First-principles data

CHfTi$_{2}$ in Cmmm, no. 65 | DFT (PBEsol) (remark: without LO-TO splitting) | highest-frequency Γ mode without LO–TO splitting: 657 1/cm
As$_{6}$Hf$_{4}$PbSn in I-42m, no. 121, biaxially strained by -0.8% in the (100) plane | SevenNet-l3i5 (machine-learned potential) (remark: without LO-TO splitting) | highest-frequency Γ mode without LO–TO splitting: 227 1/cm